DFT results

a 5-atom Rh cluster on α-cristobalite SiO2(101) with 4.9 NH2 per nm², lowest heaped or upright form | r2SCAN+rVV10 (remark: the surface is metastable, as it has a lower form) | r_min(Rh-Rh) within the cluster: 2.43 Å | minimum distance to surface N atoms: 2.07 Å | cluster charge by Bader (QTAIM) partitioning: -0.18 e | net spin magnetisation of the cluster by Hirshfeld partitioning: 0.9 Bohr magnetons | cluster–substrate binding energy excluding the relaxation of the detached cluster (positive = bound): 3.70 eV
a 3-atom Rh cluster on bare hexagonal La2O3(0001), lowest heaped or upright form | r2SCAN+rVV10 | r_min(Rh-Rh) within the cluster: 2.31 Å | minimum distance to surface O atoms: 2.02 Å | cluster charge by Bader (QTAIM) partitioning: -0.07 e | net spin magnetisation of the cluster by Hirshfeld partitioning: 4.7 Bohr magnetons | cluster–substrate binding energy excluding the relaxation of the detached cluster (positive = bound): 3.23 eV
Rh_3 on clean monoclinic ZrO2(-111), minimum-energy piled-up or vertical arrangement | r2SCAN+rVV10 | r_min(Rh-Rh) within the cluster: 2.40 Å | minimum distance to surface O atoms: 2.07 Å | cluster charge by Bader (QTAIM) partitioning: 0.06 e | net spin magnetisation of the cluster by Hirshfeld partitioning: 2.9 Bohr magnetons | cluster–substrate binding energy excluding the relaxation of the detached cluster (positive = bound): 4.62 eV